DFT results

HSE gives LiFeI4 [P2/m] (spins ferromagnetic) a net spin moment of 0.83 μB/atom.
AM05 predicts that Rb3RhO4 [No. 139] has a net spin moment of 0.25 μB/atom.
GGA-PBEsol predicts that Mn2FeCo [No. 44] has a net spin moment of 1.64 μB/atom.
TASK predicts that Mo7Ni [No. 229] (at the lattice parameters of Ta7Ni) has a net spin moment of 0.13 μB/atom.
GGA-PBEsol predicts that Cr2Cu2SbS6 [No. 12] (moments aligned ↑↑↓) has a net spin moment of 0.13 μB/atom.
r2SCAN+rVV10 predicts that FePd2Ni5 [No. 139] has a net spin moment of 0.88 μB/atom.
LDA predicts that potassium hexafluoroiridate(IV) [No. 164] has a net spin moment of 0.11 μB/atom.
r²SCAN gives Heusler MnNi2Sb [No. 225] a net spin moment of 1.07 μB/atom. When it is measured, the saturation moment per atom is 0.825 μB.
GGA-PBEsol gives Ca2Co2N3 [No. 12] (at p = 15 GPa) a net spin moment of 0.00 μB/atom.
PBEsol+SOC predicts that MnPd [No. 123] (at p = 12 GPa) (remark: not the ground state) has a net spin moment of 2.12 μB/atom.
GGA-PBEsol gives HfFeIr2Co2Al2 [No. 115] a net spin moment of 0.70 μB/atom.
r2SCAN+rVV10 gives Na2MnF6 [No. 162] (AFM, alternating (0001) planes) a net spin moment of 0.00 μB/atom.
GGA-PBEsol gives SrMnPtAs2 [No. 22] a net spin moment of 0.00 μB/atom.
HSE predicts that Rh5PtNi4 [No. 156] (-3.6% strain along [0001], no Poisson relaxation) (remark: doubtful: the cells may be in different spin or electronic states, so their differences needn't come from the stated change) has a net spin moment of 0.83 μB/atom.
HSE gives Mn2CrSnS6 [No. 146] a net spin moment of 1.20 μB/atom.
HSE predicts that TaMoCo [I4mm] has a net spin moment of 0.82 μB/atom.
GAM predicts that barium iron tantalate [No. 123] (remark: not the ground state) has a net spin moment of 0.47 μB/atom.
GGA-PBEsol predicts that Ca2FeIr4Ge3 [No. 115] has a net spin moment of 0.30 μB/atom.
GGA-PBEsol gives BaIrSiO6 [No. 149] (at the lattice parameters of BaIrGeO6) a net spin moment of 0.15 μB/atom.
r²SCAN gives Bi2RuAlO6 [No. 148] (biaxially strained by +1% in the (0001) plane) a net spin moment of 0.10 μB/atom.
SCAN gives manganese tetraboride [No. 71] a net spin moment of 0.13 μB/atom.
GGA-PBEsol predicts that LaIrSbO6 [P312] (on the lattice of LaTaSbO6) has a net spin moment of 0.11 μB/atom.
r2SCAN+rVV10 gives Fe2Sb3 [No. 167] (biaxially strained by -0.75% in the (0001) plane) a net spin moment of 0.83 μB/atom.
r²SCAN predicts that MnRu2Ga [R-3m] (-0.75% biaxial strain in the (10-10) plane) has a net spin moment of 0.00 μB/atom.
TM predicts that TiMn2Te6 [No. 12] has a net spin moment of 0.57 μB/atom.
HSE predicts that BiNi2F9 [No. 150] has a net spin moment of 0.17 μB/atom.
r²SCAN predicts that Na2CrF6 [P-3] has a net spin moment of 0.22 μB/atom.
optB86b-vdW+SOC gives MnPt2Sn [Fm-3m] a net spin moment of 1.01 μB/atom.
OFR2 predicts that V2Pd3Pt3 [Fmmm] has a net spin moment of 0.31 μB/atom.
GGA-PBEsol predicts that FeCoPt [No. 62] (at the lattice parameters of FeCoNi) has a net spin moment of 1.07 μB/atom.
GGA-PBEsol gives Fe4CoAl2 [R-3m] (on the lattice of Fe4CoGa2) a net spin moment of 1.12 μB/atom.
r²SCAN predicts that HgCoC4N4Se4 [No. 82] (biaxially strained by -0.8% in the (001) plane) (remark: doubtful: it relaxed to a cell whose proportions differ from the given one's by over 8%) has a net spin moment of 0.21 μB/atom.